Computed values

Ca on amorphous HfSiO4
functional: r2SCAN meta-GGA
remark: a learned potential made the glass
metal work function after separation from the dielectric: 2.74 eV

BeTi3Zr3Ge2 (space group P-62m, #189), partner: sapphire(0001)
functional: r2SCAN meta-GGA
r2SCAN-calculated adhesion work of the interface with (0001) sapphire: 1.67 J/m²

YAlO3(001) on La2Zr2O7(110)
functional: r²SCAN+rVV10 with HSE06 band edges
VBM of YAlO3 relative to La2Zr2O7: -0.457 eV
CBM of YAlO3 relative to La2Zr2O7: 1.35 eV

Be3V2Si (space group R-3m, #166)
functional: r2SCAN meta-GGA
calculated energy band gap: 0.00 eV